DFT results

At the optB86b-vdW on r²SCAN geometries level, vacancy-mediated Cr diffusion in RuTi (Pm-3m) (on Ti's site, paired with a vacancy of Ti) (remark: not checked against measurements; an upper bound; activation energies built on it missed their lab check) shows an Em (3D) of 2.62 eV and a maximum saddle-point energy of the dopant-moving jumps, with the lowest dopant–vacancy pair as zero of 2.58 eV.
According to r²SCAN, vacancy-mediated Au diffusion in TiSi (Pnma) (on Ti's site, paired with a vacancy of Ti, axes b < c < a) (remark: not checked against measurements; activation energies built on it missed their lab check) has a migration barrier Em (∥ [010]) of 3.33 eV, an upper-bound activation energy for migration in three dimensions of 3.82 eV and a maximum saddle-point energy of the dopant-moving jumps, with the lowest dopant–vacancy pair as zero of 0.76 eV.
According to PBEsol on r²SCAN geometries, interstitial Nb diffusion in Ti2AlN (P63/mmc) (remark: not checked against measurements) has a migration energy in the (001) plane of 0.51 eV and a transition-state solution energy of Nb, highest saddle, vs. elemental bulk Nb of 3.95 eV.
According to PBEsol, diffusion of the interstitial H along the coincidence interface of C54 TiSi2(001) with Ru(0001) (matched at 1:3 surface cells, rotated by 29.9°, Ru strained by 2% and 1.4%, with a the shortest axis and c the longest) (remark: the same calculation in r2SCAN missed its lab check; an idealized interface; the defect probably lies lower away from the interface) has a ΔEm ([110]) of 0.46 eV, an in-plane migration barrier perpendicular to [110] of 0.46 eV, a lowest-direction migration energy relative to bulk of 0.02 eV and a migration barrier in the easiest direction minus the bulk's, plus the segregation energy of -0.08 eV.
According to r²SCAN, vacancy-mediated Cd diffusion in OsAl (Pm-3m) (on Os's site, paired with a vacancy of Os) (remark: not checked against measurements; an upper bound; activation energies built on it missed their lab check) has an Em (3D) of 3.08 eV and a maximum saddle-point energy of the dopant-moving jumps, with the lowest dopant–vacancy pair as zero of 1.85 eV.
At the PBEsol level, diffusion of the Mo vacancy along the (112)[1-10] symmetric tilt grain boundary in C11b MoSi2 (remark: not checked against measurements) shows a ΔEm ([1-10]) of 3.35 eV, a ΔEm ([11-1]) of 3.71 eV, a lowest-direction migration energy relative to bulk of -2.28 eV and a migration barrier in the easiest direction minus the bulk's, plus the segregation energy of -3.29 eV.
According to r²SCAN, interstitial Cu diffusion in NiSi2 (Fm-3m) (remark: not checked against measurements) has an Em (3D) of 1.34 eV and a transition-state solution energy of Cu, highest saddle, vs. elemental bulk Cu of 3.78 eV.
According to PBEsol on r²SCAN geometries, vacancy-mediated Mn diffusion in Ni2Al3 (P-3m1) (on Ni's site, paired with a vacancy of Ni) (remark: not checked against measurements; the whole cell distorts, so it may depend on the cell's size; activation energies built on it missed their lab check) has a migration energy in the (001) plane of 2.44 eV, an upper-bound activation energy for migration in three dimensions of 2.69 eV and a maximum saddle-point energy of the dopant-moving jumps, with the lowest dopant–vacancy pair as zero of 1.84 eV.
At the PBEsol level, substitutional Hf on the Si sublattice paired with a single Si vacancy in HfSi2 (Cmcm) (remark: the same calculation in r2SCAN missed its lab check on diffusion in compounds; the path runs obliquely to this direction) shows an a-axis diffusion barrier of 1.61 eV, an activation energy for diffusion along a (formation + migration), stoichiometric crystal at 300 °C of 5.46 eV and a migration barrier along the a axis relative to the lowest metastable state on the path of 1.22 eV.
At the optB86b-vdW on r²SCAN geometries level, vacancy-mediated Cr diffusion in Ti2AlC (P63/mmc) (on Al's site, paired with a vacancy of Al) (remark: not checked against measurements; activation energies built on it missed their lab check) shows a migration energy in the (001) plane of 0.79 eV and a maximum saddle-point energy of the dopant-moving jumps, with the lowest dopant–vacancy pair as zero of 0.53 eV.
At the optB86b-vdW on r²SCAN geometries level, Be migration by the interstitial mechanism in Ta4N5 (I4/m) (remark: not checked against measurements; a lower path may be missing) shows a migration barrier Em (∥ [001]) of 4.74 eV, an upper-bound activation energy for migration in three dimensions of 4.81 eV and a transition-state solution energy of Be, highest saddle, vs. elemental bulk Be of 5.35 eV.
At the RPBE on r²SCAN geometries level, vacancy-mediated Mo diffusion in W (Pm-3n) (on W's site, paired with a vacancy of W) (remark: not checked against measurements) shows a migration barrier Em (∥ [100]) of 2.73 eV, an upper-bound activation energy for migration in three dimensions of 2.81 eV, a maximum saddle-point energy of the dopant-moving jumps, with the lowest dopant–vacancy pair as zero of 1.73 eV and a solute–vacancy binding energy (positive = attractive) of 0.00 eV.
According to r²SCAN, diffusion of the pair of substitutional Si and a vacancy on Ta sites along the (0001) twin boundary in WC-type TaN (remark: not checked against measurements) has a ΔEm ([11-20]) of 3.80 eV and a ΔEm ([-1100]) of 3.80 eV.
According to PBEsol, interstitial In diffusion in wurtzite BeO (P63mc) (path: the lowest for long-range travel, charge +1) (remark: not checked against measurements) has a migration barrier of 2.28 eV.
At the r²SCAN level, vacancy-mediated Sb diffusion in Ni2Si (Pnma) (starting from Sb on Ni's site and a vacancy of Ni, whose lowest pair has Sb moved to Si's site, axes b < a < c) (remark: not checked against measurements; an upper bound; activation energies built on it missed their lab check) shows a migration barrier Em (∥ [010]) of 1.57 eV, an upper-bound migration barrier for diffusion in the (001) plane of 1.66 eV, an upper-bound activation energy for migration in three dimensions of 1.71 eV and a maximum saddle-point energy of the dopant-moving jumps, with the lowest dopant–vacancy pair as zero of 1.27 eV.
According to HSE06, Zn migration by the vacancy mechanism in cubic Sc2O3 (Ia-3) (path: the lowest for long-range travel, on Sc's site, paired with a vacancy of Sc, charge -4) (remark: the pair may not be bound; not checked against measurements) has a migration barrier of 2.40 eV.